Calculated properties

## hydroxylated (-111) surface of monoclinic HfO2 with terminal and bridging OH coverages of 2.3 and 2.3 nm⁻², respectively, reaction [C6H6N]* + MoCl5 → Cl* + [C6H6N]MoCl4 at a full inhibitor layer of aniline (bound by aniline + OH* → C6H6N* + H2O; 4.6 per nm²), 1.31 nm² surface unit cell
r²SCAN+rVV10 results
remark: not checked against measurements; a higher saddle may lie on the way; an unconfirmed saddle
TS energy relative to separated reactants: 2.19 eV
activation energy Ea referenced to the adsorbed state: 2.86 eV

## methylated amorphous SiO2 (a model of SiOCH), with 2.8 Si-CH3 and 1.4 OH per nm², reaction O-H* + CoCp(CO)2 → O-Co(CO)2* + CpH (CoCp(CO)2 = dicarbonyl(cyclopentadienyl)cobalt) at a full inhibitor layer of acetic acid (bound by AcOH + OH* → C2H3O2* + H2O; 0.7 per nm²), 1.45 nm² cell
HSE06-D3(BJ)//r²SCAN+rVV10 results
remark: not checked against measurements; one patch of a glass that a learned potential made; the slab may have a lower form
TS energy relative to separated reactants: 2.06 eV
activation energy Ea referenced to the adsorbed state: 2.83 eV
ΔETS = ETS(with inhibitor) − ETS(without inhibitor), best site on each surface: 1.01 eV
energy of the adsorbed products relative to the separated reactants: 1.28 eV
ΔEr for non-interacting reactants going to non-interacting products: 1.95 eV

## bare TiN(100), reaction Ru(tmm)(CO)3 → Ru(tmm)(CO)2* + CO* (Ru(tmm)(CO)3 = tricarbonyl(trimethylenemethane)ruthenium) at a full inhibitor layer of isopropanol (bound by iPrOH → C3H7O* + ½ H2; 5.0 per nm²), 1.78 nm² cell
optB88-vdW//r²SCAN+rVV10 results
remark: not checked against measurements
TS energy relative to separated reactants: 1.71 eV
activation energy Ea referenced to the adsorbed state: 2.27 eV
ΔETS = ETS(with inhibitor) − ETS(without inhibitor), best site on each surface: 2.28 eV
energy of the adsorbed products relative to the separated reactants: 0.57 eV

## clean (0001) facet of Ru, reaction Hf(NMe2)4 → C8H23HfN4* + H* (by C-H scission; Hf(NMe2)4 = tetrakis(dimethylamido)hafnium) at a full inhibitor layer of 1,3-diisopropylimidazol-2-ylidene (bound by IiPr → C9H15N2* + ½ H2; 1.9 per nm²), less one molecule per cell,, 1.57 nm² surface unit cell
optB88-vdW//r²SCAN+rVV10 results
remark: not checked against measurements; the top may be a constrained point on the way into the layer
TS energy relative to separated reactants: -0.94 eV
ΔETS = ETS(with inhibitor) − ETS(without inhibitor), best site on each surface: 1.79 eV

## clean (111) facet of Cu, reaction RuO4 → RuO4* (between the inhibitors) at a full inhibitor layer of octylphosphonic acid (bound by OctPO3H2 → PC8H18O3* + ½ H2; 5.4 per nm²), less one molecule per cell,, 1.48 nm² surface unit cell
rev-vdW-DF2//r²SCAN+rVV10 results
remark: not checked against measurements; the inhibitors move aside, over an unknown barrier; the reference layer relaxed to a lower form; the top may be a constrained point on the way into the layer
TS energy relative to separated reactants: 0.05 eV
activation energy Ea referenced to the adsorbed state: 0.50 eV

## clean (110) facet of W, reaction Hf(NMe2)4 → C8H23HfN4* + H* (by C-H scission; Hf(NMe2)4 = tetrakis(dimethylamido)hafnium) at a full inhibitor layer of acetone (bound by acetone → C3H5O* + ½ H2; 4.7 per nm²), 1.48 nm² surface unit cell
r²SCAN+rVV10 results
remark: not checked against measurements; an unconfirmed saddle
TS energy relative to separated reactants: 1.12 eV
activation energy Ea referenced to the adsorbed state: 1.92 eV
ΔETS = ETS(with inhibitor) − ETS(without inhibitor), best site on each surface: 4.74 eV